DFT results

[EAM (force field)] ZrAg4 (C2/m): G_VRH = 20.95 GPa, Hill-averaged Young's modulus = 58.54 GPa, ν (Hill average) = 0.397, longitudinal acoustic velocity (polycrystalline average) = 3.596 km s⁻¹, S-wave velocity of the polycrystalline material = 1.484 km s⁻¹, θ_D from elastic constants = 189.9 K
[MS-B86bl] Zr6FeAl2 (P-62m), neutral Fe-on-Al antisite, 27-atom cell: DOS near E_F (about ±0.4 eV) = 1.096 states/eV per atom
[HSE] (112̄0) rhombohedral SrNiCuSi surface (R3m), 6.1 Å thick film: WF = 3.25 eV
[r2SCAN+rVV10] trigonal WVS₄ (P3̄m1): DOS near E_F (about ±0.4 eV) = 0.157 states/eV per atom, DOS spin polarization near E_F = -53.15 %, largest local magnetic moment (spin contribution) = 0.957 Bohr magnetons
[HSE] (100) orthorhombic Fe₃Ni₂ surface (Pmna), 8.0 Å thick film (remark: doubtful: it includes the strain energy of another functional's geometry): surface energy = 2.03 J/m²
[r²SCAN] orthorhombic MgAl₂ (Fddd), Zn at the Al position (next to 8 Al and 4 Mg), substitution level 1/16: energy of substitution = -0.01 eV
[r2SCAN+SOC] WMoC (P-3m1), (10-10) surface, 5.3 Å film: WF = 3.83 eV
[HSE] (112̄0) trigonal CdZn₂STe₂ surface (P3m1), 8.5 Å thick film: computed minimum direct band gap = 2.494 eV
[AM05] cubic Pd₁₅SiAl₁₆ (Fm3̄m): DOS near E_F (about ±0.4 eV) = 0.300 states/eV per atom
[r2SCAN+D3(BJ)-ATM] monoclinic AgTeO₃ (P2₁/m), Bi at the Te position (6-fold site), substitution level 1/8: net spin magnetic moment per cell = 1 Bohr magnetons, largest local magnetic moment (spin contribution) = 0.341 Bohr magnetons
[PET-OMat-S (machine-learned potential)] Sc6AgTe2 (P-62m), (10-10) surface, 20.2 Å film: surface energy = 0.79 J/m²
[HSE] cubic WRuGe₂ (Fm3̄m) (remark: doubtful: it includes the strain energy of another functional's geometry): ΔE_f = 0.22 eV/atom
[GGA-PBEsol] monoclinic Nb₂RuTe₄ (C2/m): θ_D from elastic constants = 290.2 K
[r²SCAN] tetragonal PtAg₃ (I4/mmm), Cu at the Ag position (site 1 of 2), substitution level 1/24: energy of substitution = 0.21 eV
[vdW-DF2] (100) tetragonal LaAu₂In₂ surface (I4/mmm), 4.4 Å thick film (remark: doubtful: it includes the strain energy of another functional's geometry): surface energy = 0.53 J/m²
[GGA-PBEsol] (100) orthorhombic InAl₄P₂As₃ surface (Imm2), 4.0 Å thick film: ionisation energy = 5.24 eV
[GGA-PBEsol] (100) tetragonal CeNi₂Si₂ surface (I4/mmm), 4.0 Å thick film: surface energy = 1.85 J/m²
[MACE-MPA-0 (machine-learned potential)] rhombohedral CoAg₂Al₂ (R3m): lowest zone-center optical phonon frequency (negative if imaginary) = 45.95 1/cm
[HISS] monoclinic Ta₄Nb₂TiC₇ (Cm), neutral antisite Ta on the Nb sublattice (site 2 of 2), 42-atom host supercell (remark: doubtful): DOS near E_F (about ±0.4 eV) = 0.269 states/eV per atom
[revTPSS] orthorhombic Co₂NiPd₂Si₁₀ (Immm): DOS near E_F (about ±0.4 eV) = 0.212 states/eV per atom
[OFR2] Hf5Te8 (C2/m): DOS near E_F (about ±0.4 eV) = 0.483 states/eV per atom
[HISS] NiF3 (R-3), (11-20) surface, 9.6 Å film: magnetic moment = 0.25 μB per atom
[r²SCAN] Ce2Si7 (Cmmm), Ga substituting for Si (4-fold site), 1 in 28: energy of substitution = 0.02 eV
[HSE] SnPo (F-43m), (110) surface, 12.7 Å film: computed energy gap = 0.54 eV